DFT results

Formula & Space group & Functional & Remark & Result \\
\hline
AgC$_2$N$_2$H$_4$S & P$\bar{1}$ & r²SCAN+rVV10 & - & elastic shear modulus 8.2 GPa; elastic modulus (E) 22.1 GPa; Poisson ratio (ν) 0.35; crystal density 2.83 g cm⁻³; bulk modulus −V(∂P/∂V) 21.5 GPa; universal anisotropy index A^U 3.4 \\
LaSbTe & P4/nmm & r²SCAN+rVV10 & - & reflectivity (450 nm) 37 %; reflectivity (550 nm) 26 %; reflectivity (633 nm) 29 %; reflectivity (650 nm) 33 % \\
MgZrRuRh & F-43m & r²SCAN & - & E$_{form}$ -0.60 eV/atom \\
Y2CoPt3Ga4 & P-4m2 & r²SCAN & metallic, and in good metals electrons carry most of the heat & B/G 4.99; longitudinal sound velocity v$_L$ 3.97 km/s; transverse elastic wave velocity v$_t$ 1.58 km/s; Debye-averaged speed of sound 1.79 km/s; T$_{Debye}$ 204 K; minimum lattice thermal conductivity κ$_{min}$ 0.58 W m-1 K-1 \\